At the PET-OMAD-S (machine-learned potential) level, Sc₄AsTe₄ [I4/m] shows a formation energy of -1.22 eV per atom.
According to GAM, BaNi2P2O8 [R-3] (remark: doubtful: it includes the strain energy of another functional's geometry) has a formation energy of -1.82 eV per atom.
At the PBEsol level, Cu₃Se₂Cl₂ [I2₁3] shows a formation energy of -0.17 eV per atom.
According to HSE06, AlNi₂ [Pnma] has a formation energy of -0.52 eV per atom.
According to HSE06, Hf4Ni2AsP [P-1] has a formation energy of -0.96 eV per atom.
According to SCAN+rVV10, ordered MoS₁.₅Te₀.₅ [P2/m] (remark: doubtful: it includes the strain energy of another functional's geometry) has a formation energy of -0.80 eV per atom.
At the rev-vdW-DF2 level, Co₂RhIr [I4̄m2] (remark: doubtful: it includes the strain energy of another functional's geometry) shows a formation energy of 0.04 eV per atom.
At the HSE06 level, PtSi₄P₄ [P1] shows a formation energy of -0.32 eV per atom.
According to HSE06, GaAuCa [C2/m] (remark: doubtful: it includes the strain energy of another functional's geometry) has a formation energy of -0.67 eV per atom.
At the PBEsol+D3(BJ) level, Al₂Ga₂Mg [I4/mmm] (remark: doubtful: it includes the strain energy of another functional's geometry) shows a formation energy of -0.03 eV per atom.
According to PBEsol, Cu₁₉Pd [P4/mmm] has a formation energy of -0.02 eV per atom.
At the r²SCAN level, Ti₂AgLi₃K₄S₈ [P1] shows a formation energy of -1.37 eV per atom.